Calculated properties

compound & space group & case & functional & result \\
\hline
GeSi2N4 & R3m & C substituting for N (site 4 of 4), 1 in 16 & r²SCAN & maximum atom-resolved spin moment 0.339 μB \\
ZrNbZn$_{2}$(0 1 0) surface & Amm2, No. 38 & 9.5 Å thick film & GGA-PBE & E$_{vac}$ − E$_{F}$ 3.54 eV \\